First-principles data

1. Zr2Te3F2 in P-1, triclinic: r2SCAN+rVV10 energy of formation -2.08 eV/atom
2. Au2SbSe3 in Cm, monoclinic: r2SCAN+rVV10 energy of formation -0.11 eV/atom
3. CsRb2AuPb3Sn in Pmn21, orthorhombic: r2SCAN+rVV10 energy of formation -0.36 eV/atom
4. Cs4CaI6 in R-3c, rhombohedral: DFT (r2SCAN) energy of formation -1.83 eV/atom